DFT results

r2SCAN+rVV10 gives the reaction C2F3O2* → C2F3O* + O* at a full inhibitor layer of CF3COOH (bound by CF3COOH → C2O2F3* + ½ H2; 5.6 per nm²) on bare TiN(100) slab (simulation cell cross-section 1.78 nm²) a dTS(C–O) of the bond cleaved in the reaction of 2.03 Å and a lower bound on ν_imag of the transition state of 185 cm⁻¹.

r2SCAN+rVV10 gives acetone adsorbed on a-HfO₂ slab with 6.7 surface OH per nm² (simulation cell cross-section 1.19 nm²) (remark: one patch of a glass that a learned potential made) a shortest oxygen–hafnium distance, from the molecule to the surface of 2.33 Å and a q_Bader of the adsorbed molecule of 0.01 e.